Simulation summary

At the PBEsol level, the (110) surface of W2Mo3 (I4/mmm) (8.9 Å film) shows a surface energy of 3.32 J/m^2.

According to HSE06, Sn substituting for Si in CaPtSi (P213) (1 in 16) has an average DOS within approximately ±0.4 eV of the Fermi level of 0.226 states/eV per atom.

According to HSE06, hexagonal Y2Zn6Ge3(10-10) (P-62m) (thickness t = 6.5 Å) (remark: doubtful: it includes the strain energy of another functional's geometry) has a surface energy of 1.08 J/m^2.

According to r2SCAN, Sc4PAsBi2 (Imma) has a unit-cell parameter a of 8.017 Å, a b of 11.42 Å, a c-axis lattice parameter of 8.144 Å, a density ρ of 6.266 g cm⁻³, a mean distance to the closest neighbouring atom of 2.787 Å and an average distance d_avg from Bi to the 6 nearest atoms of 2.929 Å.